| crystal | space group | case | method | remark | result |
|---|---|---|---|---|---|
| free-standing TiO2(100) thin film (rutile, P42/mnm, 6 cation layers) | - | 2×2 cell, with 3 × (O replaced by NH) on each face per 54 Å² cell | PBEsol on r2SCAN+rVV10 geometries | not checked against measurements; sensitive to the arrangement of H | absolute difference in E_vac between the top and bottom surfaces 0.03 eV |
| heavily Ge-doped In2O3 (Ia-3) with 3.12% substitution on the In sublattice (9.5×10²⁰ cm⁻³) | - | periodic array of neutral dopants, site beside 6 O, at the undoped r2SCAN lattice, site symmetry -3, no spin-orbit coupling | LAK on r2SCAN geometries | not checked against measurements; another form is close in energy, and other methods may prefer it | penetration of the Fermi level into the conduction band 1.169 eV |
| zinc telluride | - | Cr_{i}, in the growth that favours it most, with chemical potentials relative to the elements of 0 eV for Cr | r2SCAN+rVV10 with HSE06 band edges | a lower state may be missing; the guest may have taken a host atom's site; not checked against measurements | E_form at the VBM (q = 0) 2.31 eV |
| gas-phase reaction La(SiMe3)Cl2 → LaCl2 + SiMe3 | - | - | ωB97M-V//PBE0-D3(BJ) | not checked against measurements | bond dissociation enthalpy at 298 K 240.5 kJ/mol; Gibbs free energy change of the reaction at 298 K and 1 bar 191 kJ/mol; Gibbs free energy change of the reaction at 500 K and 1 bar 155 kJ/mol; Gibbs free energy change of the reaction at 700 K and 1 bar 119 kJ/mol |
| CuAu-I ordered In0.5Ga0.5As | P-4m2 | migration of the Mg interstitial, an ordered alloy, path: the lowest for long-range travel within one plane, charge +2 | HSE | a rival form or path lies close; not checked against measurements | migration volume (positive if pressure raises the barrier) 3.2 Å^3; biaxial strain sensitivity of the activation energy for migration, (001) plane, tension positive -18 meV/%; minimum strain derivative of the migration barrier over orientations, for tensile strain under uniaxial stress along [100] of the tetragonal cell -15 meV/%; upper limit over orientations of the change in hopping barrier per unit tensile strain, uniaxially stressed along [100] of the tetragonal cell -2 meV/% |
| formation of MoO(CH3O)(OH)F2 from MoO2F2 and CH3OH via gas-phase addition | - | - | transition-state theory with Eckart tunneling on PBE0-D3(BJ)//ωB97X-D3(BJ) | not checked against measurements; may be far slower at low pressure | log10(k∞/cm³ molecule⁻¹ s⁻¹) at 100 °C -19.7; log10(k∞/cm³ molecule⁻¹ s⁻¹) at 200 °C -18.7; log10(k∞/cm³ molecule⁻¹ s⁻¹) at 300 °C -18.0; log10(k∞/cm³ molecule⁻¹ s⁻¹) at 400 °C -17.4 |
| substitutional Ga on one Si site 4.4 Å below the Si-terminated (112) surface of tetragonal WSi2 | - | - | RPBE on rescaled rev-vdW-DF2 geometries | the same calculation in rev-vdW-DF2 missed its lab check on pure metals | E_form(Ga_Si) with respect to GaH3(g) − 3/2 H2(g) and solid Si -0.44 eV |
| elemental tantalum | Im-3m | in uniaxial strain normal to (110), lateral lattice held | r²SCAN | past the first instability in r2SCAN | bond length d of the most stretched Ta–Ta pair at a tensile strain of 9% 3.034 angstrom; bond length d of the most stretched Ta–Ta pair at a tensile strain of 12% 3.093 angstrom; bond length d of the most stretched Ta–Ta pair at a tensile strain of 15% 3.153 angstrom; bond length d of the most stretched Ta–Ta pair at a tensile strain of 18% 3.213 angstrom; bond length d of the most stretched Ta–Ta pair at a tensile strain of 21% 3.273 angstrom; bond length d of the most stretched Ta–Ta pair at a tensile strain of 24% 3.334 angstrom |
| gas-phase electron-impact dissociative ionization MoOCl2 + e⁻ → O⁺ + MoCl2 + 2e⁻ | - | - | PBE0-D3(BJ)//ωB97X-D3(BJ) | not checked against measurements | thermodynamic threshold energy at 0 K 20.27 eV |
| gas-phase reaction Zr(tBu)(NMe2)3 → ZrH(NMe2)3 + Me2C=CH2 | - | - | transition-state theory on ωB97M-V//PBE0-D3(BJ) | not checked against measurements | log10 k∞ (s⁻¹) at 200 °C -1.3; log10 k∞ (s⁻¹) at 300 °C 1.3; log10 k∞ (s⁻¹) at 400 °C 3.1 |
| gaseous BH2(tBu) | - | name: (tert-butyl)borane | ωB97M-V without VV10//ωB97X-D3(BJ) | - | electric dipole moment 0.60 D |
| gaseous B(SH)3 | - | - | PBE0-D3(BJ) | - | molecular dipole moment 0.00 D; highest occupied molecular orbital eigenvalue, ε_HOMO -7.63 eV; calculated HOMO–LUMO gap 6.76 eV; ZPVE 88.4 kJ/mol; standard entropy S° at 298 K 319 J/(mol K); harmonic IR peak position of the most intense band 1037 cm^-1 |
| TaCl5 adsorption complex on clean Ru(0001) | - | coverage 0.99 per nm², intact | r2SCAN+rVV10 | - | shortest interfacial Ta-Ru bond, adsorbate Ta to substrate Ru 2.49 angstrom; shortest interfacial Cl-Ru bond, adsorbate Cl to substrate Ru 2.44 angstrom; largest change in tantalum-chlorine bond length on adsorption 0.335 angstrom |
| non-crystalline In-Zn oxide of metal composition In:Zn = 1:1 | - | O atom (bonded to 3 In and 1 Zn; 3.51 Å from the defect) at interstitial H (charge +1; as a hydroxyl; nearest metals In at 2.6 Å, In at 2.6 Å, In at 2.7 Å, In at 2.8 Å and In at 2.8 Å) | r²SCAN | not checked against measurements; a learned potential made the glass; includes a lasting rearrangement of the glass; without the cell's charged background, about 0.2 eV higher per unit of positive charge; with the core hole its sign may differ | ΔEB(O 1s, initial state) with respect to the pristine-film O average 0.06 eV; initial-state ΔBE(O 1s) vs. the same atom without the defect 0.12 eV |
| zb-AlN:Zn,Si with Zn on 25% and Si on 25% of cation sites | - | stress-free, one quasi-random Al24Zn12Si12N48 cell | r2SCAN+rVV10 | not checked against measurements | cell parameter a 4.361 angstrom |
| HCl adsorbed on Si-terminated IrSi(011) (axes b < a < c) | - | - | rev-vdW-DF2 | - | ΔZPE_ads 0.02 eV; net Bader charge of the adsorbate -0.10 e; work-function difference between the surface with and without the adsorbate, one adsorbate per 1.57 nm² 0.25 eV; highest harmonic wavenumber of the adsorbate 2231 cm^-1 |
| low-density a-InGaZnO4 model with ρ = 4.75 g·cm⁻³ | - | O vacancy holding one H (charge 0; as H on metal; the missing O was bonded to 2 In and 1 Zn; nearest metals Zn at 1.7 Å, In at 2.3 Å, In at 2.4 Å, Ga at 3.2 Å and Ga at 3.7 Å) | HSE | not checked against measurements; a learned potential made the glass | energy of charge state q minus the mean energy of states q−1 and q+1 (q is never stable when positive) 0.90 eV |
| gaseous SiHClI | - | name: chloroiodosilyl radical | r2SCAN-D4//ωB97X-D3(BJ) | - | adiabatic IE 7.68 eV |
| amorphous porous organosilicate (SiCOH) with a 2:3 molar ratio of methyl groups to silicon (Si27C18O45H54 structural model) | - | reaction Si-O + HF → Si-F + H-O of one molecule with one Si-O bond, at one 1.62 Å bond picked as typical, with the attacked Si bonded to 3 O and 1 C, and the leaving O to 2 Si at an angle of 141° to the bond | r2SCAN+rVV10 | this method missed its lab check on reaction energies; the glass is a bond-switching model | reaction energy relative to the gas-phase molecule and the pristine glass (negative = exothermic) -0.22 eV |
| titanium(III) nitride | - | Mn_{Ti} | r²SCAN | not checked against measurements | principal value of the isotropic elastic dipole tensor, P (positive = expansive) 2.0 eV |
| aqueous cleavage of the Si-F bond of Si(OH)3-F by water (helped by NH4⁺) | - | 3 further explicit waters, etchant at 1 mol/L, associative path | ωB97M-V/C-PCM//B3LYP-D4 | this method missed its lab check; the change with temperature is unreliable | base-10 logarithm of the per-bond Eyring rate in s⁻¹ at 80 °C and an etchant concentration of 1 mol L⁻¹ -1.5 |
| the aqueous cleavage of the Si-F bond of Si(OH)2F-F by OH⁻ | - | 3 further explicit waters, etchant at 1 mol/L, associative path | DLPNO-CCSD(T)/CBS//B3LYP-D4 plus ωB97M-V/SMD solvation | this method missed its lab check | G(reactant complex) − G(separated reactants) at 25 °C -34.9 kJ/mol; Gibbs energy of activation for TS1 measured from the separated reactants (Si-O formation and H transfer, 25 °C) 23.6 kJ/mol; free energy of the adduct intermediate relative to the isolated reactants at 25 °C -56.3 kJ/mol; free energy of the second transition state (Si–F bond breaking) relative to the isolated reactants at 25 °C -31.9 kJ/mol; relative free energy of the product complex (PC) at 25 °C, with the sum of the isolated reactants set to zero -46.6 kJ/mol |
| metathesis reaction Ga(CH3)3 + SiH(CH3)3 → GaH(CH3)2 + Si(CH3)4 in the gas phase | - | - | transition-state theory with Eckart tunneling on PBE0-D3(BJ)//ωB97X-D3(BJ) | not checked against measurements | log10(k∞/cm³ molecule⁻¹ s⁻¹) at 100 °C -30.9; log10(k∞/cm³ molecule⁻¹ s⁻¹) at 200 °C -27.7; log10(k∞/cm³ molecule⁻¹ s⁻¹) at 300 °C -25.5; log10(k∞/cm³ molecule⁻¹ s⁻¹) at 400 °C -23.9 |
| one Ru atom on a perfect, vacancy-free 1H-WSe2 ML sheet (freestanding) | - | - | r2SCAN+rVV10 | not checked against measurements; assumes that the spin changes freely | energy barrier for passing through the monolayer from the landing site 1.59 eV |